| Compound | Case | Method | Remark | Mean internuclear distance r of the bonds taking part in the stretch [Å] |
|---|---|---|---|---|
| α-cristobalite SiO2(101) surface with 4.9 single silanol groups per nm² | band of the Hf-O stretch of O bonded to Hf and Si (mixed with the symmetric Si-Cl stretch of Cl bonded to Si; skeletal bend at Si bonded to three Cl and O; one mode per cell) at the reacting site after the step Hf-O-H* + SiCl4 → Hf-O-SiCl3* + HCl (earlier: HfCl4 binds at O-H and loses Cl as HCl, then H2O replaces the grafted group's Cl with OH, releasing HCl (three times)), 1.6 nm² per periodic cell | DFT-PBEsol | another conformer than in r2SCAN+rVV10; the product may have lower forms | 1.953 |